wurtzite ZnO (P63mc), Mn on Zn's site, charge +1, spin 2, about Cs symmetry, nucleus: Zn with 4 O at 1.96 to 2.02 Å, 3.27 Å from the atom with the most spin, mean of 2 alike by DD-PBE0 on HSE06 geometries → CQ(⁶⁷Zn) 7.91 MHz, N↑ − N↓ in the atom's Voronoi cell 0.003 electrons
ZnGaInO4 (P2/m), V_Ga-V_O complex, Ga and Zn ordered in rows, charge 0, spin 1/2, on the O site with 2 Ga and 2 Zn at a mean 1.99 Å, about C1 symmetry, nucleus: Zn with 4 O at 1.91 to 2.00 Å, 2.34 Å from the atom with the most spin by PBEsol on HSE06 geometries → CQ(⁶⁷Zn) -13.8 MHz, N↑ − N↓ in the atom's Voronoi cell 0.041 electrons